First-principles data

[MACE-MPA-0 (machine-learned potential)] PdAg2 (Pnma): volume per atom = 17.4 A^3/atom
[HISS] tetragonal thallium manganese tin telluride (Tl2MnSnTe4) (I-42m), (100) surface plane, thickness t = 12.6 Å (remark: not the ground state): electron affinity = 4.62 eV
[r2SCAN] Ca2IrAuIn4 (Pm): volume per atom = 23.0 A^3/atom
[BEEF-vdW] Hf2Se3 (Cc): average DOS within approximately ±0.4 eV of the Fermi level = 0.443 states/eV per atom
[SOGGA] monoclinic yttrium nickel fluoride (Y2NiF8) (C2/m), (110) surface plane, thickness t = 5.5 Å (remark: doubtful: it includes the strain energy of another functional's geometry): surface energy per unit area = 1.02 J/m2
[MACE-MPA-0 (machine-learned potential)] tetragonal Ti-Co-Pd compound Ti4CoPd (P4/mmm), (110) surface plane, thickness t = 8.5 Å: surface energy per unit area = 1.83 J/m2
[PBEsol] orthorhombic Mg-Sc-In compound MgSc4In3 (Pmma), Zr_Sc defect (site 2 of 2), site fraction 1/16: substitutional energy = 0.34 eV
[HSE06] monoclinic strontium tin telluride (SrSn5Te6) (C2/m), Al_Sn defect (site 3 of 3), site fraction 1/15 (remark: doubtful: the cells may differ in a second way, such as a distortion that only some of them made, so their differences needn't come from the stated change): computed largest gap near E_F = 0.326 eV